First-principles data

Calculations on intermetallic FePt4Ag (space group P4/mmm) with r²SCAN yield a magnetisation of 0.53 T and a spin polarisation at Fermi level of -28 %.
Calculations on BaSrPuN3 (barium strontium plutonium nitride) (space group C2/c) with r²SCAN yield a mean Bader charge (Ba) of 1.40 e, a mean Bader charge (Sr) of 1.44 e, a mean Bader charge (Pu) of 1.97 e and a mean Bader charge (N) of -1.60 e.